ScZn$_2$NaO$_4$ in R-3m by r²SCAN => computed bandgap energy 2.60 eV
Mo$_6$ThSe$_8$ in R-3, gap: HSE06, wavelength: 1550, thickness: 500 by r²SCAN+rVV10 => computed Kane parameter E$_p$ for the transition across the lowest direct bandgap 0.30 eV
SnNb in P6/mmm by r²SCAN => net spin moment 0.00 μB per atom
Nb$_2$TaLiNa$_2$O$_6$ in R3m by r²SCAN => cell volume per atom 10.4 Å³ per atom